DFT results

Crystal & System & Method & Remark & Result \\
\hline
amorphous InGaZnO4 & O atom (bonded to 2 In, 1 Ga and 1 Zn; 3.01 Å from the defect) at interstitial H (charge -1; as a hydroxyl; nearest metals Zn at 2.3 Å, Ga at 2.4 Å, Zn at 2.6 Å, Ga at 2.7 Å and Zn at 2.7 Å) & LAK on r²SCAN geometries & such values missed their lab check; a learned potential made the glass; the structure isn't a minimum in HSE06; it may ionize in a larger cell; metals trap two of the electrons, and in HSE06 such forms are almost never as stable as charge +1; includes a lasting rearrangement of the glass; the sign means little, as η is near 1 & oxygen-17 quadrupolar coupling C_Q 1.57 MHz \\
amorphous In-Zn mixed oxide with a molar In-to-Zn ratio of 1:1 & O atom (bonded to 1 In and 3 Zn; 2.89 Å from the defect) at interstitial H (charge +1; as a hydroxyl; nearest metals Zn at 2.5 Å, Zn at 2.5 Å, In at 2.8 Å, In at 2.9 Å and In at 3.1 Å) & r²SCAN & such values missed their lab check; a learned potential made the glass & oxygen-17 quadrupolar coupling C_Q -1.78 MHz; electric field gradient asymmetry parameter 0.77 \\
amorphous mixed oxide of indium, gallium and zinc in the atomic proportions 1:1:2 & O atom (bonded to 2 Ga and 1 Zn; 2.03 Å from the defect) at an O vacancy holding one H (charge -1; as H on metal; the missing O was bonded to 2 Ga and 1 Zn; nearest metals In at 1.8 Å, Zn at 2.1 Å, Ga at 2.7 Å, In at 3.0 Å and Ga at 3.1 Å) & r²SCAN & such values missed their lab check; a learned potential made the glass; it may ionize in a larger cell; metals trap two of the electrons, and in HSE06 such forms are almost never as stable as charge +1 & oxygen-17 quadrupolar coupling C_Q 4.01 MHz; electric field gradient asymmetry parameter 0.62 \\
amorphous In-Zn mixed oxide with a molar In-to-Zn ratio of 1:3 & O atom (bonded to 4 In; 3.81 Å from the defect) at an O vacancy (charge 0; the missing O was bonded to 2 In and 2 Zn; nearest metals Zn at 1.6 Å, Zn at 1.8 Å, In at 1.9 Å, In at 2.8 Å and Zn at 2.9 Å) & LAK on r²SCAN geometries & such values missed their lab check; a learned potential made the glass & oxygen-17 quadrupolar coupling C_Q 3.32 MHz \\